C2Sn5Pb in Pmm2, #25; r2SCAN; mean atomic volume: 26 Å³ per atom
BaH4O2Br2 in C2/c, #15, N atom occupying an O lattice site (N_O), 1 in 16; r²SCAN+D3(BJ); net magnetic moment of the simulation cell (spin only): 1 Bohr magnetons
In2SbBi in I-42d, #122, (110)-oriented surface, 7.0 Å film; r2SCAN; surface energy: 0.4 J/m^2
Ir6Mo5Ta in Pmm2, #25; r2SCAN; mean atomic volume: 15 Å³ per atom
Pb8S5Se3 in Pmm2, neutral Se vacancy (site 1 of 3), 32-atom cell, from the pure elements; PET-OMat-S (machine-learned potential); formation energy E_f: 2.1 eV
Sn3Si4C3 in P1, #1, B atom occupying a C lattice site (B_C) (site 3 of 3), 1 in 9; PET-OMAD-S (machine-learned potential); energy of substitution: -0.6 eV
NaCoCaBaN in Imma, #74; SevenNet-0 (machine-learned potential); bulk modulus B: 41 GPa
Pt4TiS4Se6 in P3m1, #156, neutral Pt antisite on the Se site (Pt_Se) (site 3 of 6), 45-atom cell; r²SCAN+D3(BJ); average outward relaxation of the first-neighbor shell around the defect: -0.149 Å; max. displacement of host atoms: 0.346 Å
Pt5V4Ti in P4/mmm, #123; optB88-vdW (remark: doubtful: it includes the strain energy of another functional's geometry); formation energy per atom: -0.6 eV per atom
Cu3Pd3Cr in P63/m, #176, (0001)-oriented surface, 4.4 Å film; PET-OMat-S (machine-learned potential) (remark: not the ground state); surface energy: 1.3 J/m^2
Al2La8Sb2SeS3 in C2/m, #12; HSE12s; average DOS within approximately ±0.4 eV of the Fermi level: 0.401 states/eV per atom
ZnTi4N3 in P63/mmc, #194, Al atom occupying a Zn lattice site (Al_Zn), 25% Al; HISS; average DOS within approximately ±0.4 eV of the Fermi level: 0.297 states/eV per atom
Sr2Pd5Au5 in Pmmm, Na substituting for Sr (next to 6 Au and 12 Pd), 1 in 4; PBEsol; energy of substitution: 2.3 eV
InKCs2Br4 in I4/mmm, #139; PBEsol; relative permittivity εr (electronic contribution, averaged over directions): 3.317; long-wavelength index of refraction (isotropic average): 1.821
BiCaBa2O6 in R-3, #148; r²SCAN+D3(BJ); average DOS within approximately ±0.2 eV of the Fermi level: 0.906 states/eV per atom
Ni3Rh2 in R-3m, #166, (10-11)-oriented surface, 8.9 Å film; HSE06; computed bandgap: 0.0 eV
NaBiHf2O6 in C2/m, neutral O vacancy (2-fold site), 30-atom cell, from the pure elements; SevenNet-0 (machine-learned potential); formation energy E_f: 4.8 eV
In4GeS3 in Pmmn, #59; r2SCAN; lattice parameter a: 5.597 Å; unit-cell edge length b: 8.665 Å; lattice parameter c: 8.585 Å; crystallographic density Dx: 5.010 g/cc; mean nearest-neighbor separation: 2.636 Å; minimum atomic pair distance r_min: 2.597 Å
SnMnSb2O8 in Cmmm, #65; r2SCAN (remark: not the ground state); formation energy per atom: -1.7 eV per atom
Zn3Pt4ScSr2 in P-4m2, #115, neutral Zn antisite on the Sc site (Zn_Sc), 40-atom cell, from the pure elements; MACE-MPA-0 (machine-learned potential); formation energy E_f: 0.8 eV
Zr2WTiTe8 in C2/m, sheet, 1 layer; HSE06; computed bandgap: 0.0 eV
Au2Mn in Pnma, #62, Zn atom occupying a Mn lattice site (Zn_Mn), 1 in 8; r2SCAN (remark: doubtful: it includes the strain energy of another functional's geometry); energy of substitution: 0.2 eV
Zr2Hf6CN7 in Pmmm, #47, B atom occupying a N lattice site (B_N) (site 5 of 5), 1 in 14; TASK; average DOS within approximately ±0.4 eV of the Fermi level: 0.222 states/eV per atom
Ba2TaO4 in I4/mmm, (001) surface, 19.9 Å film; r2SCAN; surface energy: 0.4 J/m^2
cubic monocalcium silicate perovskite in Pm-3m, #221, Ta atom occupying a Ca lattice site (Ta_Ca), 1 in 8; SevenNet-l3i5 (machine-learned potential) (remark: doubtful: the cell's symmetry or starting geometry may have kept it from a lower structure); energy of substitution: 7.4 eV
Hf4Ni3Au in Pm; r2SCAN; mean atomic volume: 17 Å³ per atom
rock-salt HfN in Fm-3m, Au substituting for Hf, 1 in 27; HSE06; energy of substitution: 5.9 eV
TiIrZnGa in F-43m, Sn substituting for Ga, 1 in 8; DD-r²SCANH; computed E_LUMO − E_HOMO: 0.000 eV
VBa3O6 in Cmc21, #36, Cs atom occupying a Ba lattice site (Cs_Ba) (7-fold site), 16.7% Cs; r2SCAN; lattice parameter a: 10.89 Å; unit-cell edge length b: 13.96 Å; lattice parameter c: 5.397 Å; average nearest-neighbor distance at the 7-coordinate dopant site: 3.220 Å; volume change per atom: 3.838 %
ZrY2As3 in I4/mmm, #139; HSEsol; computed bandgap: 0.0 eV
MnAuCs2Br6 in I4/mmm, #139, (100)-oriented surface, 7.7 Å film; HISS (remark: doubtful: it includes the strain energy of another functional's geometry); surface energy: 0.1 J/m^2
Ag2BaF8 in I422, #97, neutral Ag vacancy (V_Ag), 33-atom cell; PBE0-1/3; computed E_LUMO − E_HOMO: 2.860 eV; net magnetic moment of the simulation cell (spin only): 3 Bohr magnetons; highest spin moment of any atom: 0.743 Bohr magnetons